Computed values

formula, symmetry, functional, DOS at the Fermi level [per eV per atom]
Zr2WIn, P4/mmm, r²SCAN, 0.53
CuAg4Au4, I4/mmm, r²SCAN, 0.25
Mg3Ag6Ga2, C2/m, r²SCAN, 0.24
Y2IrZn, P21/m, r²SCAN, 0.73
MgTlP, R-3m, r2SCAN+rVV10, 0.060
PtAg3, R-3m, r²SCAN, 0.33
Dy6Co2Al, Immm, r²SCAN, 0.62
V5MoSb2, P-4m2, r²SCAN, 0.49
TiVPt14, P4/mmm, r²SCAN, 1.05
V5Ru2Ir, I4/mmm, r²SCAN, 0.89
Ti2IrPd2PtAl2, P-4m2, r²SCAN, 0.73
LaBC, P2_12_12_1, r²SCAN, 0.31